DFT results

LaY2Cu2 in P4/mbm, No. 127 by DFT-r2SCAN -> real part of the dielectric function at 633 nm -11, imaginary permittivity ε″ at 633 nm 13
ZrTi2In4 in I4/mmm, No. 139 by DFT-r2SCAN -> real part of the dielectric function at 633 nm 6.1, imaginary permittivity ε″ at 633 nm 19
Ti2PdC in R3m by DFT-r2SCAN -> real part of the dielectric function at 633 nm 1.8, imaginary permittivity ε″ at 633 nm 18
Sc2PdAl in P4/mmm, No. 123 by DFT-r2SCAN -> real part of the dielectric function at 633 nm -2.8, imaginary permittivity ε″ at 633 nm 16
Pd8In2As in P4/mmm, No. 123 by DFT-r2SCAN -> real part of the dielectric function at 633 nm -12, imaginary permittivity ε″ at 633 nm 24
V4Mo3Cr2 in C2/m, No. 12 by DFT-r2SCAN -> real part of the dielectric function at 633 nm 0.47, imaginary permittivity ε″ at 633 nm 31
Pt2Bi3 in R-3c, No. 167 by r2SCAN+rVV10 -> real part of the dielectric function at 633 nm -11, imaginary permittivity ε″ at 633 nm 24
ordered Sc3AsTe0.5Se1.5 in C2/m, No. 12 by DFT-r2SCAN -> real part of the dielectric function at 633 nm 3.1, imaginary permittivity ε″ at 633 nm 3.7
Bi2MgO5 in Cmcm, No. 63 by DFT-r2SCAN -> real part of the dielectric function at 633 nm 2.9, imaginary permittivity ε″ at 633 nm 0.13
Hf2AuB2 in Cmmm, No. 65 by DFT-r2SCAN -> real part of the dielectric function at 633 nm 0.20, imaginary permittivity ε″ at 633 nm 9.9
Mn3Co3Ga2 in Pmmm, No. 47 by DFT-r2SCAN -> real part of the dielectric function at 633 nm -1.6, imaginary permittivity ε″ at 633 nm 19
MgCu3Si2 in Immm, No. 71 by DFT-r2SCAN -> real part of the dielectric function at 633 nm -3.5, imaginary permittivity ε″ at 633 nm 8.4
Ta2Co2In in P4/mbm, No. 127 by DFT-r2SCAN -> real part of the dielectric function at 633 nm 12, imaginary permittivity ε″ at 633 nm 29
PdZn2Al in P4/mmm, No. 123 by DFT-r2SCAN -> real part of the dielectric function at 633 nm -13, imaginary permittivity ε″ at 633 nm 19
LaPdBi2 in P4/nmm, No. 129 by r2SCAN+rVV10 -> real part of the dielectric function at 633 nm 2.1, imaginary permittivity ε″ at 633 nm 13
Ag2Au4Zn5 in P2/m, No. 10 by DFT-r2SCAN -> real part of the dielectric function at 633 nm -20, imaginary permittivity ε″ at 633 nm 16
LaCdSnH in P4/nmm, No. 129 by DFT-r2SCAN -> real part of the dielectric function at 633 nm 13, imaginary permittivity ε″ at 633 nm 24
Sc3Nb2C4 in C2/m by DFT-r2SCAN -> real part of the dielectric function at 633 nm 5.9, imaginary permittivity ε″ at 633 nm 17
SrCa3Au in Pm-3m, No. 221 by DFT-r2SCAN -> real part of the dielectric function at 633 nm -7.9, imaginary permittivity ε″ at 633 nm 7.6
Ca2IrCuAl in Imm2, No. 44 by DFT-r2SCAN -> real part of the dielectric function at 633 nm -0.84, imaginary permittivity ε″ at 633 nm 12
Ca3MgZn3 in P21/m, No. 11 by DFT-r2SCAN -> real part of the dielectric function at 633 nm -12, imaginary permittivity ε″ at 633 nm 8.6
CaTiIr2Ga in I-4m2, No. 119 by DFT-r2SCAN -> real part of the dielectric function at 633 nm 6.3, imaginary permittivity ε″ at 633 nm 17
Sc2Ir5InB2 in P4/mbm, No. 127 by DFT-r2SCAN -> real part of the dielectric function at 633 nm 11, imaginary permittivity ε″ at 633 nm 22
Sc5Pd2Ga5 in Immm, No. 71 by DFT-r2SCAN -> real part of the dielectric function at 633 nm 1.1, imaginary permittivity ε″ at 633 nm 21
CdBiSb in P-1, No. 2 by r2SCAN+rVV10 -> real part of the dielectric function at 633 nm -4.5, imaginary permittivity ε″ at 633 nm 32
PdPt4B in C2/c, No. 15 by DFT-r2SCAN -> real part of the dielectric function at 633 nm -12, imaginary permittivity ε″ at 633 nm 18
LaPt2Zn in Pmmn by DFT-r2SCAN -> real part of the dielectric function at 633 nm -3.1, imaginary permittivity ε″ at 633 nm 21
Ca2AgAl6 in C2/m, No. 12 by DFT-r2SCAN -> real part of the dielectric function at 633 nm -9.3, imaginary permittivity ε″ at 633 nm 28
CeFe2Si2 in I4/mmm by DFT-r2SCAN -> real part of the dielectric function at 633 nm 0.96, imaginary permittivity ε″ at 633 nm 16
Pd4Au3 in C2/m, No. 12 by DFT-r2SCAN -> real part of the dielectric function at 633 nm -8.7, imaginary permittivity ε″ at 633 nm 19
V5W2Mo4 in C2/m, No. 12 by DFT-r2SCAN -> real part of the dielectric function at 633 nm -1.7, imaginary permittivity ε″ at 633 nm 27
Ba2AmOsO6 in Fm-3m by DFT-r2SCAN -> real part of the dielectric function at 633 nm 2.8, imaginary permittivity ε″ at 633 nm 1.6